DFT results

When CdAg2GeS3Te [No. 8] is calculated with HSE06 hybrid DFT, the mean atomic volume is 25 Å³/atom.
We ran r2SCAN meta-GGA on the titanium molybdenum tantalum silicide TiMo2TaSi4 [No. 25] (+2.4% biaxial strain in the (100) plane) and found that its mean atomic volume is 15 Å³/atom.
When the strontium tantalum oxide SrTa7O9 [No. 123] is calculated with HSE06 hybrid DFT, the mean atomic volume is 13 Å³/atom.
We ran HSE06 hybrid DFT on the lead mercury zinc telluride PbHg2ZnTe4 [No. 115] and found that its mean atomic volume is 36 Å³/atom.